| formula | space group | system | theory | result |
|---|---|---|---|---|
| GdMo5O8 | P21/c | - | r²SCAN+U | magnetic moment per atom 0.0 μ_B/atom |
| trigonal TiLi<sub>2</sub>N<sub>2</sub> | P-3m1, no. 164 | V<sub>N</sub> (q = 0) defect, nitrogen-rich environment | r²SCAN+D4 | defect formation energy 3.3 eV |
| rhombohedral TiLuO<sub>3</sub> | R-3, no. 148 | - | r2SCAN | K<sub>0</sub> 185 GPa |
| orthorhombic ZnBaLi<sub>4</sub> | Pmmm, no. 47 | (010) face | RPBE | adsorption energy of intact N<sub>2</sub> (RPBE) -1.32 eV |
| orthorhombic SnPd<sub>2</sub>La | Pmma, no. 51 | - | r2SCAN | calculated density 8.73 g/cm^3; decomposition energy (negative if stable) 43 meV per atom; atomisation energy per atom 4.70 eV atom⁻¹; N(E<sub>F</sub>) 0.57 per eV per atom |
| tetragonal Mo<sub>2</sub>TiB<sub>2</sub> | P4/mbm, no. 127 | (100) face | r2SCAN | E<sub>vac</sub> − E<sub>F</sub> 4.2 eV |
| cubic In<sub>2</sub>MnO<sub>4</sub> | Fd-3m, no. 227 | - | r²SCAN+U | atomic volume 13 Å3/atom |
| WC-type RuB | - | H<sub>i</sub> defect | r2SCAN | H binding energy (one added atom) -0.92 eV; ΔV<sub>rel</sub>(H_i) 2.9 Å^3; ΔM<sub>tot</sub> of the cell on adding one H atom 0.00 μ_B |
| cubic WMg<sub>3</sub>O<sub>6</sub> | Ia-3, no. 206 | ion: O, by: vacancy, directions: 1 | a search for hops corrected in HSE06 (with a learned potential, which alone relaxed some or all structures) | E<sub>m</sub>(V_O) along the lowest-barrier path (HSE06) 1.06 eV |
| monoclinic GaTiRh<sub>2</sub> | C2/m, no. 12 | - | r2SCAN | shear modulus 87 GPa; E 230 GPa |
| tetragonal BeGeAs<sub>2</sub> | I-42d, no. 122 | (110) face | r2SCAN | surface energy per unit area 0.9 J/m2 |
| rhombohedral GaMgAsS | R3m, no. 160 | - | r²SCAN+rVV10 | E<sub>form</sub> -1.0 eV atom⁻¹ |
| Sn3(BO3)4 | R-3 | - | HSE06 | theoretical band gap 3.2 eV |
| ThN2 | C2/m | - | r2SCAN | E(lowest non-FM order) − E(FM) -60 meV per magnetic atom |
| NaCeZr2N4 | R-3m | - | PBEsol | E<sub>form</sub> -1.4 eV atom⁻¹ |
| Cs3SbO3 | P213 | - | r²SCAN+rVV10 | shear modulus 8 GPa; E 22 GPa |
| Ca3V17O20 | C2/m | (001) surface, on: cation | r²SCAN+U | adsorption energy for CO bound to a cationic metal or metalloid centre -1.38 eV; adsorption energy for H<sub>2</sub>O bound to a cationic metal or metalloid centre -0.71 eV; E<sub>ads</sub>(CO) − E<sub>ads</sub>(H<sub>2</sub>O) on a metal or metalloid ion -0.67 eV |
| tetragonal Al<sub>6</sub>In<sub>8</sub>ZnSiP<sub>16</sub> | P-4, no. 81 | - | HSE06 | theoretical band gap 2.0 eV |
| trigonal Si<sub>37</sub>C<sub>35</sub> | P3m1, no. 156 | - | r²SCANh | theoretical band gap 2.6 eV |
| monoclinic ordered SrHf<sub>0.5</sub>Ti<sub>0.5</sub>O<sub>3</sub> | P2<sub>1</sub>/c, no. 14 | V<sub>O</sub> (q = 0) defect | r²SCAN+U | change in total supercell magnetisation on introducing a vacancy 2 μ_B |
| SbTeSe | C2/m | - | r²SCAN+rVV10 | atomic volume 31 Å3/atom |
| tetragonal RuNaO<sub>4</sub> | I4<sub>1</sub>/a, no. 88 | - | HSE06 | E<sub>form</sub> -1.0 eV atom⁻¹ |
| rhombohedral Al<sub>4</sub>Li<sub>20</sub>H<sub>7</sub>F<sub>25</sub> | R3, no. 146 | - | r2SCAN | calculated density 2.28 g/cm^3; decomposition energy (negative if stable) 48 meV per atom; atomisation energy per atom 4.20 eV atom⁻¹ |
| tetragonal BeZnO<sub>2</sub> | I-42d, no. 122 | - | r2SCAN | calculated density 4.91 g/cm^3; decomposition energy (negative if stable) 43 meV per atom; atomisation energy per atom 4.98 eV atom⁻¹ |